At the RPBE on r2SCAN geometries level, dissolved Cu in Ti [No. 194] (remark: the same calculation in r2SCAN missed its lab check) shows an equilibrium activation energy of diffusion as an interstitial, from its most stable site of 2.10 eV. According to scalar-relativistic ωB97M-V, a free pair of neutral neon and silver atoms (state: lowest found, energy reference: free atoms) (remark: not checked against measurements) has an interaction energy (0.2 Å apart) of 8724.1 eV, an interaction energy (0.25 Å apart) of 5367.5 eV, an interaction energy (0.3 Å apart) of 3508.9 eV, an interaction energy (0.35 Å apart) of 2425.0 eV, an interaction energy (0.4 Å apart) of 1745.9 eV and an interaction energy (0.45 Å apart) of 1273.1 eV. According to LAK on r2SCAN geometries, an O atom (bonded to 2 In, 1 Ga and 1 Zn at 1.89 to 2.29 Å) in amorphous InGaZnO4 (cooled at 270 K/ps) (defect-free, quenched sample 3) (remark: such values missed their lab check; a learned potential made the glass; the sign means little, as η is near 1) has a quadrupole coupling C_Q of ¹⁷O of 2.15 MHz. According to HSE06 + Boltzmann transport with a constant mean free path, YAgSi [P-62m] (r2SCAN structure) (remark: not checked against measurements) has a transverse orbital magnetoresistance Δρ/ρ (averaged over three axes, with field times mean free path at 100 T nm) of 3.9 %, a transverse orbital magnetoresistance Δρ/ρ (averaged over three axes, with field times mean free path at 1000 T nm) of 140 %, a longitudinal orbital magnetoresistance Δρ/ρ (averaged over three axes, with field times mean free path at 100 T nm) of 1.2 % and a longitudinal orbital magnetoresistance Δρ/ρ (averaged over three axes, with field times mean free path at 1000 T nm) of 19 %. According to RPBE ΔSCF on r2SCAN+rVV10 geometries, a C atom (bonded to H and 2 C, and to Rh of the surface) of intact adsorbed hexafluoroacetylacetone (enol) on adsorbate-free Rh(111) (adsorbed at an areal density of 1.01/nm²) (remark: not checked against measurements) has a core-level C 1s binding-energy shift (relative to C bonded to H and 2 C in gaseous Hhfac, after adding the adsorbate-free surface's work function) of -2.24 eV. At the r2SCAN level, helium at an interstitial site (He_i) in Mo [No. 229] (most stable position, He coordination: 4 Mo) (remark: rough, from a coarse k-mesh) shows a relaxation volume of 6.0 Å³. At the PBEsol level, the band of the O-H stretch of weakly hydrogen-bonded OH bonded to two Al (2 modes per cell) at the reacting site after the step O-H* + SiMe3(NMe2) → O-SiMe3* + HNMe2 on hydroxylated α-Al2O3(0001) (15.3 bridging OH/nm²) (simulation cell of 1.4 nm²) (remark: the product may have lower forms) shows a mean length of the stretching bonds of 0.969 Å. At the r2SCAN level, Sc3MgRu2 [No. 123] (remark: not checked against measurements) shows an electron-phonon coupling constant λ of 0.238, a transport electron-phonon coupling constant λ_tr (along a) of 0.231, a transport electron-phonon coupling constant λ_tr (along c) of 0.231 and a logarithmic average phonon energy ω_log of 18.4 meV. According to r2SCAN+rVV10, a tetragonal KNbO3(001) film (space group P4mm) between two short-circuited VO2-terminated SrVO3(001) electrodes (17 cation planes thick, ending in KO, cubic perovskite SrVO3 strained to fit the film, abrupt single-domain model, planes counted from the interface that the polarization points away from) (remark: not checked against measurements) has a density of states at the Fermi level in cation plane 1 of 0.0064 per eV per cation, a density of states at the Fermi level in cation plane 2 of 0.063 per eV per cation, a density of states at the Fermi level in cation plane 3 of 0.00079 per eV per cation, a density of states at the Fermi level in cation plane 4 of 0.0086 per eV per cation, a density of states at the Fermi level in cation plane 5 of 0.00011 per eV per cation and a density of states at the Fermi level in cation plane 6 of 0.0013 per eV per cation. At the ωB97M-V//ωB97X-D3(BJ) level, the gas-phase dissociation SnMe3F⁺ → SnMe3 + F⁺ (remark: not checked against measurements) shows a dissociation energy at 0 K of 13.54 eV. According to scalar-relativistic LDA, an isolated pair of neutral Mg and Sb atoms (lowest electronic state found, spin-unrestricted) (remark: unlike r2SCAN's) has a net number of unpaired spins (2.6 Å apart) of 1. At the scalar-relativistic r2SCAN level, an isolated pair of neutral Tc and Sb atoms (lowest electronic state found, head-on collision, by centre-of-mass energy) (remark: not checked against measurements; r2SCAN's free Tc atom has a configuration that isn't the lowest in CCSD(T)) shows a distance of closest approach (at 1 eV) of 1.980 Å, a distance of closest approach (at 3 eV) of 1.895 Å, a distance of closest approach (at 10 eV) of 1.725 Å, a distance of closest approach (at 30 eV) of 1.507 Å and a distance of closest approach (at 100 eV) of 1.221 Å. According to harmonic transition-state theory on rev-vdW-DF2, the reaction SiICH3* → SiCH3* + I* on Si-terminated Mo3Si(110) (remark: this method missed its lab check on barriers) has a log10 of the forward rate constant in s⁻¹ (200 °C) of 12.2, a log10 of the forward rate constant in s⁻¹ (300 °C) of 12.3, a log10 of the forward rate constant in s⁻¹ (400 °C) of 12.4 and a log10 of the backward rate constant in s⁻¹ (300 °C, per site at unit coverages) of 10.3. According to r2SCAN+rVV10, a surface Al atom (bonded to 6 Ni and 3 Al, and to Cl of the adsorbate; 0.1 Å above the adsorbate-free surface's top heavy atom) beside intact adsorbed MoOCl4 on clean NiAl(110) surface (adsorbed at an areal density of 1.08/nm²) (remark: may be in another magnetic state; at best metastable, as a reacted form is lower) has a shortest bond length Al-Ni of 2.49 Å, a longest bond length Al-Ni of 2.63 Å, a shortest bond length Al-Al of 2.88 Å, a longest bond length Al-Al of 2.98 Å and a bond length Al-Cl (to the adsorbate) of 2.33 Å. According to transition-state theory on rev-vdW-DF2//r2SCAN+rVV10, the reaction N-H* + Hf(MeCp)2Me(OMe) → N-Hf(MeCp)2Me* + MeOH (Hf(MeCp)2Me(OMe) = methoxo(methyl)bis(methylcyclopentadienyl)hafnium) on amorphous Si3N4 surface with 4.3 NH2 nm⁻² and 4.3 NH nm⁻² (1.16 nm² supercell, gas pressure 10 Pa) (remark: this method missed its lab check on sticking probabilities; its edge-sharing tetrahedra may be unusually reactive; one patch of a glass that a learned potential made; the slab has a lower form) has a log10 of the net rate per site in s⁻¹, ignoring competing reactions (150 °C) of -6.2, a log10 of the net rate per site in s⁻¹, ignoring competing reactions (250 °C) of -6.0, a log10 of the net rate per site in s⁻¹, ignoring competing reactions (350 °C) of -5.9 and a log10 of the net rate per site in s⁻¹, ignoring competing reactions (450 °C) of -5.7. At the RPBE//rev-vdW-DF2 level, the reaction CCN* → CN* + C* on Al/Ir-terminated IrAl(110) (remark: the surface itself rearranges) shows an activation barrier from the adsorbed reactant of 1.48 eV. At the LDA level, Ca/Si co-substituted wurtzite AlN with cation-site fractions of 8.33% Ca and 8.33% Si ((0001) growth plane, +3% biaxial strain, disorder represented by a single quasi-random Al40Ca4Si4N48 supercell) (remark: the same calculation in r2SCAN+rVV10 missed its lab check) shows an optical permittivity perpendicular to c of 4.73 and an optical permittivity along c of 4.88. At the ωB97M-V//ωB97X-D3(BJ) level, gas-phase GeH3⁺ formation via e⁻ + Zn(GeH3)Cl → ZnCl + GeH3⁺ + 2e⁻ (remark: not checked against measurements) shows a thermochemical threshold energy at 0 K of 10.86 eV. At the TASK level, near-interface V_O in a SiO2/Si3N4 stack (a-SiO2 side, 2.6 Å from interface 2, site with 2 Si nearest neighbors) (remark: one site in one model; shallow levels aren't counted) shows a stable charge with the Fermi level at the VBM of amorphous Si3N4 of 2 e and a stable charge with the Fermi level at the CBM of amorphous Si3N4 of 0.00 e. According to self-consistent HSE06 on r2SCAN+rVV10 geometries, a shorted capacitor of wurtzite AlN (0001) between Pd(111) electrodes (8 cation planes thick, fcc Pd strained to fit the film, abrupt single-domain model) (remark: not checked against measurements; a hybrid is unreliable in the metal) has an out-of-plane electric field in the film (negative if it opposes the polarization) of -2.5 MV/cm. At the r2SCAN+rVV10 level, a 4-atom Ti cluster on bare TaC(100) (unreacted with the surface) (remark: this method missed its lab check; its magnetic state differs between methods) shows an energy of the heaped or upright form less the flat-lying form of 2.73 eV. According to r2SCAN+rVV10, an unsupported 2-cation-layer Hf0.5Zr0.5O2 (-111) slab cleaved from the monoclinic P21/c phase (Hf and Zr occupying alternate planes, relaxed in-plane cell vectors, as-cleaved areas used, adsorbate-free) (remark: not checked against measurements) has a surface energy (mean of both faces) of 1.3 J/m2, an energy relative to the bulk monoclinic (P21/c) phase of 894.8 meV per cation and a magnitude of the difference between its faces' vacuum levels of 0.12 eV. According to LC-ωPBE-D3(BJ)/SMD//B3LYP-D4, Si–N bond cleavage by F⁻ in the silicon nitride cluster model SiF3-NH2 in aqueous solution (with 3 extra explicit water molecules and 1 M etchant, via an associative route) (remark: this method missed its lab check; no saddle was found, so a constrained structure stands in for it; in ωB97M-V/SMD it lies below a neighboring minimum, so is no barrier from that side) has a Gibbs energy of the first transition state relative to the separated reactants (Si-F forms, 25 °C) of 30.9 kJ/mol. At the optB88-vdW//r2SCAN+rVV10 level, Hf(NO3)4 adsorbed on a full inhibitor layer of acetic acid (bound by AcOH + OH* → C2H3O2* + H2O; 3.4 per nm²), less one molecule per cell, on amorphous SiO2 with 4.1 OH per nm² (1.45 nm² cell) (remark: not checked against measurements; one patch of a glass that a learned potential made; the slab has a lower form) shows a molecular adsorption energy (negative if bound) of -1.50 eV. According to ωB97M-V/SMD//B3LYP-D4 with no outer waters, aqueous [Zr(C6H5O7)(OH)(H2O)4] (square antiprismatic, singlet, ligand bound by 1 alcohol O and 2 carboxyl O, protonated at carboxyl O; ligand, in any protonation state: citrate) has a Wiberg bond order from Zr to the ligand's alcohol O of 0.69, a lowest Wiberg bond order from Zr to the ligand's carboxyl O of 0.44, a highest Wiberg bond order from Zr to the ligand's carboxyl O of 0.45, a Wiberg bond order from Zr to hydroxide of 0.79, a lowest Wiberg bond order from Zr to water of 0.28 and a highest Wiberg bond order from Zr to water of 0.33. According to ωB97M-V//ωB97X-D3(BJ), gaseous AsH2(NHtBu) (name: (tert-butylamino)arsine) has a N 2p share of the orbital emptied by vertical ionization of 71 %, a C 2p share of the orbital emptied by vertical ionization of 11 %, a H 1s share of the orbital emptied by vertical ionization of 10 % and a root-mean-square radius of the orbital emptied by vertical ionization of 1.6 Å. According to PBE0-D3(BJ)//ωB97X-D3(BJ), the gas-phase dissociative ionization e⁻ + HfCl3(NEtMe) → HfCl3 + NEtMe⁺ (rearranged) + 2 e⁻ (remark: not checked against measurements) has a thermochemical threshold energy at 0 K of 9.39 eV. According to PBE0-D3(BJ)//ωB97X-D3(BJ), the gas-phase dissociation VO(OMe) → VO + OCH3 (remark: not checked against measurements) has a bond dissociation energy at 0 K of 3.72 eV. At the ωB97M-V//ωB97X-D3(BJ) level, the gas-phase dissociation SiMe(NMe2)3⁺ → SiMe(NMe2)2⁺ + NMe2 (remark: not checked against measurements) shows a dissociation energy at 0 K of 1.99 eV. According to r2SCAN, an In atom (bonded to 6 O at 2.09 to 2.41 Å) in a-InGaZnO (In:Ga:Zn = 1:1:4) (undefected host, quenched structure no. 2) (remark: such values missed their lab check, which had only other elements; a learned potential made the glass) has a quadrupole coupling C_Q of ¹¹⁵In of -114 MHz and a field-gradient asymmetry η of 0.80. At the DD-PBE0 level, fluorine incorporated in place of oxygen in an amorphous oxide of In, Ga and Zn in the atomic ratio 10:1:1 (4-fold O site, pre-defect In–O distances 2.15/2.15/2.21/2.21 Å) (remark: a learned potential made the glass; not checked against measurements; one site in one model) shows a transition level below conduction band (+1/-1) of -1.63 eV. At the transition-state theory on r2SCAN+rVV10 level, the reaction Hf-N + H2O → Hf-OH + H-N of one molecule with one Hf-N bond in amorphous phase of Hf2Si2O5N2 (cleavage of one 2.01 Å bond chosen for a low-lying transition state, between an attacked Hf bonded to 3 O and 2 N and a leaving N bonded to 4 Hf at 96°, 103° and 151° to the cleaved bond) (remark: not checked against measurements; a learned potential made the glass; other bonds change too; the search is unsure in glasses with a metal; the attacked bond doesn't fully break; no tunnelling or back reaction) shows a log10 of the rate constant in s⁻¹ (once the molecule is beside the bond, 400 °C) of 12.5, a log10 of the rate per bond in s⁻¹ (in equilibrium with the gas at 1 bar, 400 °C) of 10.1, a log10 of the rate constant in s⁻¹ (once the molecule is beside the bond, 900 °C) of 12.8 and a log10 of the rate per bond in s⁻¹ (in equilibrium with the gas at 1 bar, 900 °C) of 7.9.